First-principles data

Zr8Cu2FeNi (P422, tetragonal), sheared by +5.4% between the [001] and [110] axes by EAM (force field) => energy relative to the unstrained cell 8.448 meV/atom, shear stress 2.788 GPa
YOI (P4/nmm, tetragonal) by rev-vdW-DF2 => volume 23.5 Å³/atom